At the r2SCAN+rVV10 level, antipolar o-HfO2 (Pbca) with 3.12% Ca cation substitution compensated by 1.56% vacancies on the O sublattice (+3% biaxial strain relative to the polar phase's (111) plane, lowest-energy orientation for this phase, one Hf31CaO63 SQS cell) shows an effective coordination number of Ca of 6.2, a mean bond distance of Ca to its bonded neighbours of 2.355 Å, an effective coordination number of Hf of 6.6, a mean bond distance of Hf to its bonded neighbours of 2.146 Å, an effective coordination number of O of 3.4 and a mean bond distance of O to its bonded neighbours of 2.148 Å.